Ba3 La2 O9 Y2 [R3, #146] by LDA (remark: doubtful: it includes the strain energy of another functional's geometry) => E_form -3.44 eV per atom
A15 Mo3Ge [Pm-3n] by LDA => E_form -0.22 eV per atom [measured: formation enthalpy -0.0544 eV/atom]
Ba2 O6 Ti1 Zr1 [Amm2, #38] by SevenNet-l3i5 (machine-learned potential) => E_form -3.16 eV per atom
Sc2HfVO [P4/mmm] by LAK (remark: not the ground state; doubtful: it includes the strain energy of another functional's geometry) => E_form -1.15 eV per atom
Pb1 Se1 Sn1 Te1 [C2, #5] by rMS-RPBEl => E_form -0.33 eV per atom
Ge1 Nb2 Si7 W2 [I4mm, #107] by PBEsol => E_form -0.47 eV per atom
Ag2 Se1 Si1 Te2 [Cmc21, #36] by PBEsol => E_form -0.07 eV per atom
Al1 Cu4 In1 Sc6 [I4/mmm, #139] by r2SCAN+SOC => E_form -0.37 eV per atom
Ag2 Al3 Y1 [P6/mmm, #191] by r2SCAN => E_form -0.37 eV per atom
Ba3 Br1 Pb1 Sb1 Se2 [Immm, #71] by PBEsol => E_form -1.45 eV per atom
Zr3Pt2PdZn3 [P-62m] by HSE06 (remark: doubtful: it includes the strain energy of another functional's geometry) => E_form -0.87 eV per atom
Ge1 Ni1 Zn1 [Imma, #74] by HSE06 => E_form -0.12 eV per atom
Sc1 Ti1 [P-6m2, #187], (1,1) superlattice by SevenNet-l3i5 (machine-learned potential) => E_form 0.09 eV per atom
Ga4NP3 [Amm2] by r2SCAN+rVV10 => E_form -0.37 eV per atom
Zr2Ru3GeSi3 [Amm2] by HSE06 (remark: doubtful: it includes the strain energy of another functional's geometry) => E_form -0.68 eV per atom
Nb2WVC4 [Cm] by PBEsol => E_form -0.18 eV per atom
IrAsTe [P213] by LDA => E_form -0.37 eV per atom
Mg3TiPd4 [P4/mmm] by BLYP (remark: doubtful: it includes the strain energy of another functional's geometry) => E_form -0.73 eV per atom
Au1 Pr1 Si1 [P63mc, #186] by PET-OMat-S (machine-learned potential) (remark: doubtful) => E_form -0.82 eV per atom
Ga4AlBN6 [R3] by PET-OMAD-S (machine-learned potential) => E_form -0.75 eV per atom
Ag2CdSiS4 [I-42m] by r2SCAN+D3(BJ)-ATM+SOC => E_form -0.61 eV per atom
V6AlGe [Amm2] by r2SCAN+rVV10 (remark: doubtful: it includes the strain energy of another functional's geometry) => E_form -0.27 eV per atom
CsLiZnTe2 [I-4m2] by rSCAN => E_form -1.03 eV per atom
Al2 B1 In3 Sb6 [Pmm2, #25] by PBEsol => E_form 0.08 eV per atom